compound & system & functional & substitutional energy [eV] \\
\hline
β-bismuth tantalate & Ge$_{\mathrm{Bi}}$ (site 2 of 2), 1 in 4 & SevenNet-l3i5+D3(BJ) (machine-learned potential) & 1.26 \\